First-principles data

Q: What does r2SCAN give for GdNiGe3 (Cmmm)?
A: The n(Ge 4s) per atom summed over filled states is 1.4, the occupied Ge 4s band center relative to the Fermi level is -9.09 eV, the n(Ge 4p) per atom summed over filled states is 2.8 and the occupied Ge 4p band center relative to the Fermi level is -3.64 eV.

Task: estimate the HSE06 result for CaCrF6 (R-3).
Answer: computed lowest direct bandgap 3.35 eV

Q: What does r2SCAN give for SrRuGa6 intermetallic (P4/mmm, No. 123)?
A: The unscreened Drude plasma frequency ħω_p is 4.89 eV, the unscreened plasma energy (minimum over polarisation directions) is 4.36 eV, the lowest plasmon energy ħω_pl is 13.84 eV, the negative of the ratio of the real to the imaginary part of the permittivity at 633 nm is 0.55, the solar absorptivity of the opaque material is 36 % and the luminous transmittance of a 10 nm thick film is 30 %.

Q: What does r2SCAN+rVV10 give for C14H16N2O4 (Pc, No. 7)?
A: The average Bader volume of C is 9.5 Å³, the average Bader volume of H is 5.5 Å³, the average Bader volume of O is 17.5 Å³ and the average Bader volume of N is 14.9 Å³.